Simulation summary

Q: What does r²SCAN with HSE06 band edges give for chromium/zinc oxide (000$\bar{1}$) (remark: this method failed its lab check)?
A: The electron barrier is -0.40 eV and the hole barrier is 2.90 eV.

Task: estimate the r²SCAN+rVV10 result for ZrMo$_2$(110) (Fd$\bar{3}$m)/hafnium monosilicide (110) (Pnma).
Answer: work of separation 4.82 J/m², shortest distance across 2.48 Å and contact potential -0.15 eV